At the r2SCAN level, Al2AsSb in P3m1 (+2% [0001] uniaxial strain, lateral dimensions fixed) shows a hole effective mass (harmonic mean over directions) of 0.237 m_e.
According to GFN1-xTB (tight binding), B3NP2 in Imm2 (+3% biaxial strain in the (100) plane, other dimensions held) has a hole effective mass (harmonic mean over directions) of 0.326 m_e, a strain energy E_s of 29.14 meV/atom and an average in-plane stress (tensile positive) of 14.92 GPa.
According to PBEsol, Pb3ZrSn2O9 in Cmmm (remark: doubtful) has a hole effective mass (harmonic mean over directions) of 1.734 m_e.
At the RPBE level, Na2TeO3 in Pma2 (+0.75% uniaxial strain along [100]) shows a hole effective mass (harmonic mean over directions) of 1.880 m_e.
At the optB88-vdW level, K2ClBr in C2/m shows a hole effective mass (harmonic mean over directions) of 1.614 m_e.
According to PBEsol, PbS2O5 in P2_1/c has a hole effective mass (harmonic mean over directions) of 1.528 m_e.
At the PBE level, AlB3P4 in P-43m (ε_[111] = +1.5%, uniaxial) shows a hole effective mass (harmonic mean over directions) of 0.301 m_e.
According to PBE, Y3TaO7 in Cmmm has a hole effective mass (harmonic mean over directions) of 1.528 m_e.